{"formula": "fluorinated MgO(111), with 13.1 bridging F per nm², after adsorbing 8.7 HF per nm²", "case": "0.92 nm² cell", "xc": "r2SCAN+rVV10", "remark": "a rebuilt layer, which a real surface needn't reach", "n_bb,broken per simulation cell": 32}
{"formula": "the reaction Al(CH3)3* + MoCl5* → Al(CH3)3Cl* + MoCl4* on Mo(111)", "xc": "RPBE//rev-vdW-DF2", "remark": "only an estimate, as no saddle converged; further bonds break past the saddle; the top lies below the separated reactants or products", "activation energy E_a (reference: reactants adsorbed separately) [eV]": 0.49}
{"formula": "wet-etch step in which aqueous F⁻ breaks the Zr-O bond of the ZrO2 cluster model Zr(OH)3-OZr(OH)3", "case": "microsolvated with 1 extra explicit H₂O, c(etchant) = 1 mol L⁻¹, new group adds to the metal first", "xc": "ωB97M-V/C-PCM//B3LYP-D4", "remark": "this method missed its lab check; the metal has fewer neighbors than in many solids, so may react far more easily than its film; the metal may hold too few waters; with so few waters the barrier may be far off; ωB97M-V's barriers on metals are below measured ones; forms with a further bridge, which can be much lower, were left out", "ΔG‡ at 25 °C (maximum rise in G from the reactants or any prior minimum) [kJ mol⁻¹]": 74.8, "log10 of the per-bond transition state theory rate in s⁻¹ at 25 °C in 1 M etchant": -0.3}
{"formula": "HfN", "sg": "Fm-3m", "case": "free-standing 0.23 nm thick (100) film, 1 atomic layer, 300 K, current along [011]", "xc": "r²SCAN", "remark": "not checked against measurements; magnetic here, unlike the bulk, perhaps spuriously; functionals differ widely on its moments; another spin state competes", "G_ball/W [G₀/nm]": 1.80, "ballistic conductance per unit area [×10¹⁵ S/m²]": 0.619, "specific ballistic conductance (G/A) divided by its bulk value": 0.536, "(σ/τ)/(σ/τ)_bulk at equal constant τ": 0.344, "majority-spin ballistic conductance fraction G_maj/(G_maj + G_min) [%]": 71}